First-principles data

rhombohedral CdPtF6 (R-3, no. 148), bismuth at the platinum position, 1-in-4 replacement; DFT-r2SCAN (remark: doubtful: it includes the strain energy of another functional's geometry); substitution energy -2.70 eV